HSE06 hybrid DFT predicts that N in an interstitial position (N_i) in monoclinic hafnium dioxide in P21/c (spin state with total moment 1 μB for defect charge -2 and 0 μB for defect charge -3) (remark: one charge is never the lowest (negative U); the same atoms are lower as another defect; the carrier changes its orbital on the way; the host also self-traps holes; from an extrapolated curve; such barriers missed their lab check, and real ones can be far lower) has a height of the crossing point above the initial-state minimum in the configuration coordinate diagram, hole capture at q = -3 of 0.35 eV.